First-principles data

Compound & Space group & Case & Functional & Aluminum-27 nuclear quadrupole coupling eQV_zz/h [MHz] & Site spin magnetisation (Voronoi-cell integration) [electrons] \\
\hline
corundum (aluminum(III) oxide) & - & substitutional C on the O site (C$_{\mathrm{O}}$), charge -1, spin 1/2, about C2 symmetry, nucleus: Al with 6 O at 1.86 to 1.96 Å, 4.67 Å from the atom with the most spin, mean of 2 alike & r2SCAN on HSE06 geometries & 1.58 & 0.004 \\
wurtzite AlN & P63mc & Cl on N's site, charge -1, spin 1/2, about Cs symmetry, nucleus: Al with 3 N at 1.89 to 1.99 Å and 1 Cl at 2.31 Å, with the most spin & DD-PBE0 on HSE06 geometries & 6.26 & 0.234 \\